First-principles data

Calculations on (cyclopentadienyl)tris(dimethylamido)hafnium adsorbed on a full inhibitor layer of pivalic acid (bound by tBuCOOH + OH* → C5H9O2* + H2O; 2.8 per nm²) on a-SiO2 (4.1 OH/nm²) (supercell area of 1.45 nm²) with transition-state theory on rev-vdW-DF2//r²SCAN+rVV10 (remark: not checked against measurements; one patch of a glass that a learned potential made; the slab has a lower form; with estimated vibrations) yield a Arrhenius activation energy of molecular desorption (250 °C) of 0.72 eV, a log10 of the rate constant of molecular desorption in s⁻¹ (150 °C) of 10.5 and a log10 of the rate constant of molecular desorption in s⁻¹ (250 °C) of 12.2. With RPBE, we obtain for MgAg2In (Fm-3m) (remark: not checked against measurements; the lattice has imaginary phonons at 295 K in one or more functionals) a ballistic conductance per area (across the (001) plane) of 0.601 ×10¹⁵ S/m², a ballistic conductance per area (across the (110) plane) of 0.587 ×10¹⁵ S/m², a ballistic conductance per area (across the (111) plane) of 0.608 ×10¹⁵ S/m² and a ballistic conductance per area (mean over all planes) of 0.597 ×10¹⁵ S/m². With r²SCAN+rVV10//rev-vdW-DF2, we obtain for CH3NCH2(ads) on Si-terminated WSi2(112), tetragonal phase (remark: the same calculation in rev-vdW-DF2 missed its lab check on binding energies; the surface itself rearranges) a harmonic free energy of adsorption at 10 Pa (200 °C) of -0.50 eV, a harmonic free energy of adsorption at 10 Pa (300 °C) of -0.23 eV and a harmonic free energy of adsorption at 10 Pa (400 °C) of 0.04 eV. Calculations on bis(acetylacetonato)dioxomolybdenum adsorbed on a full inhibitor layer of acetylacetone (enol) (bound by Hacac → C5H7O2* + ½ H2; 3.3 per nm²), less one molecule per cell, on bare Mo(110) surface (cell footprint 1.54 nm², gas pressure set to 10 Pa) with transition-state theory on r²SCAN+rVV10 (remark: not checked against measurements; the inhibitors move aside, over an unknown barrier; with estimated vibrations) yield a log10 of the equilibrium fractional coverage by the intact molecule, ignoring reactions (250 °C) of 0.0. Calculations on perovskite CaTiO3 with 3 Y for Ca and 3 Al for Ti in 8 formula units (one quasi-random cell, stress-free, space group P1, pseudocubic axes a ≤ b ≤ c, single domain at 0 K and fixed strain) with PBEsol (remark: the same calculation in r2SCAN+rVV10 missed its lab check; the perovskite cell's tilts and polarity may come from its cation order; the cell is polar, so this may be a frozen ferroelectric's response; r2SCAN+rVV10 overestimates undoped CaTiO3's permittivity) yield a mean static permittivity of 59.0, a static permittivity along a of 61.4, a static permittivity along b of 74.4 and a static permittivity along c of 41.3. Calculations on the gas-phase dissociation IrCp(thf)⁻ (in loosely held pieces) → Ir(thf) + Cp⁻ (thf: tetrahydrofuran) with ωB97M-V//ωB97X-D3(BJ) (remark: not checked against measurements; includes a large, rough spin-orbit shift; a ground state's spin is unsure) yield a dissociation energy at 0 K of 1.97 eV. With r2SCAN, we obtain for the (131) twin boundary of C54 TiSi2 with an interstitial C atom (solute coverage of one atom per 0.73 nm², a < b < c setting) (remark: not checked against measurements) a Rice-Wang change in the work of separation per solute atom (negative if embrittling) (solute at its most stable site on either fracture surface) of -0.12 eV, a change in the work of separation per area (solute at its most stable site on either fracture surface) of -0.03 J/m² and a free-surface segregation energy from an interstitial site in bulk TiSi2 (negative if bound) (solute at its most stable site on either fracture surface) of -1.40 eV. Calculations on the reaction PH3(g) → PH2* + H* (dissociative adsorption) at the two atoms of one dimer (bare Si and bare Si) on clean Si(001)-(2×1) with one As atom in the nearest equivalent top-layer site not bonded to the reaction site (surface supercell of 2.36 nm²) with rev-vdW-DF2//r²SCAN+rVV10 (remark: not checked against measurements) yield a reaction energy (from the separated reactants to the product) of -2.20 eV. Calculations on the gas-phase reaction HfI4 + H2O → HfI3(OH) + HI with CCSD(T)//PBE0-D3(BJ) (remark: not checked against measurements; the barrier from the reactants' complex may be much higher) yield an activation enthalpy at 298 K (one step, from separated reactants) of 23.1 kJ/mol. Calculations on the gas-phase dissociative electron attachment e⁻ + n-Si4H10 → SiH3SiH2SiH2SiH2 + H⁻ (parent molecule: tetrasilane) with B2GP-PLYP-D3(BJ)//ωB97X-D3(BJ) (remark: not checked against measurements) yield a thermochemical threshold energy at 0 K of 3.15 eV. Calculations on Si–Si cleavage through H3PO4-assisted water attack on SiH2(SiH3)-SiH3 (a molecular model of silicon) in aqueous solution (with 3 extra water molecules treated explicitly, 1 mol L⁻¹ etchant, direct pathway involving no adduct) with r²SCAN-D4/SMD//B3LYP-D4 (remark: this method missed its lab check) yield a Gibbs energy of the reactant complex relative to the separated reactants (25 °C) of 27.1 kJ/mol, a Gibbs energy of the transition state relative to the separated reactants (Si-O forms, Si-Si breaks and 3 H transfers, 25 °C) of 139.7 kJ/mol and a Gibbs energy of the product complex relative to the separated reactants (25 °C) of -23.0 kJ/mol. Calculations on CH3CCH2N(CH3)CH3 adsorbed on Al/Ni-terminated NiAl(110) with rev-vdW-DF2 (remark: this method missed its lab check) yield a formation energy (against CH4(g), NH3(g) and H2(g)) of 4.44 eV. Calculations on the etch step (*Ge)SiHF2 + H2O(g) → *GeH + SiHF2(OH)(g) (H2O breaking the last Si-Ge back bond) on Ge(111):H (1 H per top Ge) (in-plane cell area of 1.25 nm²) with HSE06-D3(BJ)//r²SCAN+rVV10 with a ωB97M-V cluster correction (remark: r2SCAN+rVV10 missed its lab check on barriers) yield an activation barrier (from the adsorbed state) of 1.23 eV, a transition-state energy (relative to the separated reactants) of 0.98 eV, a reverse barrier (from the adsorbed products) of 2.06 eV and an overall barrier (largest rise from any state to a later one, desorption included) of 1.23 eV. Calculations on the reaction Zn (adatom) + Ga (top layer) → Zn (top layer) + Ga (adatom) (an adatom's exchange into the top layer) on clean GaP(110) surface (surface supercell of 1.25 nm²) with r²SCAN+rVV10 (remark: not checked against measurements) yield an activation barrier of 1.34 eV and a reverse barrier (from an intermediate) of 1.42 eV. With PBEsol, we obtain for a single Co adatom at a B step (with a triangular microfacet) of Pt(111) an energy at the step's foot relative to the terrace of -0.747 eV. With transition-state theory on r²SCAN+rVV10, we obtain for the reaction C=C + HF → C(F)-CH of one molecule with one C=C bond in hydrogenated amorphous carbon (a-C:H) with 36% H (modelled as C96H54) (at one 1.34 Å bond picked as typical, with the attacked C bonded to 3 C, and the double bond's other C to 1 H and 2 C at angles of 118° and 118° to the bond) (remark: not checked against measurements; the glass is a bond-switching model; no tunnelling or back reaction) a log10 of the prefactor in s⁻¹ (including the zero-point term, 900 °C) of 13.5. With rev-vdW-DF2, we obtain for the elementary step *SiCl2N(C(CH3)(NCH(CH3)2))(CH(CH3)2) → *iPr-amd + *SiCl2 on CoSi(100) (Co/Si-terminated) (iPr-amd: N,N'-diisopropylacetamidinate) a N-Si distance in the transition state (breaking bond) of 2.70 Å, a magnitude of the transition state's imaginary frequency (rigid slab) of 74 cm-1, a net Bader charge on the adsorbate in the transition state of -0.50 e and a zero-point correction to the forward barrier of -0.03 eV. Calculations on Al grown pseudomorphically on the clean TiN(100) surface with r²SCAN+rVV10 yield a biaxial misfit strain (positive if stretched) (against its own fcc (100)) of 5.9 %. Calculations on methoxo(methyl)bis(methylcyclopentadienyl)hafnium adsorbed on a full inhibitor layer of butylphosphonic acid (bound by BuPO3H2 → PC4H10O3* + ½ H2; 5.4 per nm²), less one molecule per cell, on bare W(110) surface (cell footprint 1.48 nm², gas pressure set to 10 Pa) with transition-state theory on rev-vdW-DF2//r²SCAN+rVV10 (remark: not checked against measurements; the reference layer relaxed to a lower form; with estimated vibrations) yield a log10 of the equilibrium fractional coverage by the intact molecule, ignoring reactions (250 °C) of -10.2. With scalar-relativistic MP2, we obtain for an isolated pair of neutral Na and Ba atoms (lowest electronic state found, head-on collision, by centre-of-mass energy) (remark: not checked against measurements) a distance of closest approach (at 3000 eV) of 0.3521 Å. With HSE06-D3(BJ)//r²SCAN+rVV10, we obtain for the reaction PH2* → PH* + H* (decomposition of an adsorbed fragment; the group's H moves to a surface Si atom that is two bonds from its site) at two neighbouring atoms of a step's edge (Si-PH2 and bare Si) on otherwise H-covered 4H-SiC(000-1) with bilayer steps (2.62 nm² cell) (remark: not checked against measurements) a reaction energy of -0.32 eV. With LC-ωPBE-D3(BJ)/SMD//B3LYP-D4, we obtain for Y-O bond breaking by HF(aq) in Y2O3 modeled as an YCl2(H2O)-OY(OH)2(H2O) cluster (3 additional explicit H₂O, etchant at 1 mol L⁻¹, path starting with binding of the new group at the metal center) (remark: this method missed its lab check; the change with temperature is unreliable; the metal has fewer neighbors than in many solids, so may react far more easily than its film; the metal may hold too few waters; ωB97M-V's barriers on metals are below measured ones; forms with a further bridge, which can be much lower, were left out) a log10 of the Eyring rate per bond in s⁻¹ (80 °C, 1 mol/L of etchant) of 6.7. Calculations on gaseous Mg(SH)2⁻ (doublet, anion of: bis(sulfanyl)magnesium) with ωB97X-D3(BJ) yield a Hirshfeld charge on the Mg atom of -0.02 e, a Hirshfeld charge on each sulfanyl ligand of -0.49 e, a Hirshfeld spin population on the Mg atom of 0.85 and a Hirshfeld spin population on each sulfanyl ligand of 0.08. Calculations on the dissociation step *H2 → 2 *H on the (110) facet of IrAl terminated by both Al and Ir with RPBE//rev-vdW-DF2 (remark: not checked against measurements) yield a reaction energy (each species adsorbed separately) of -1.04 eV.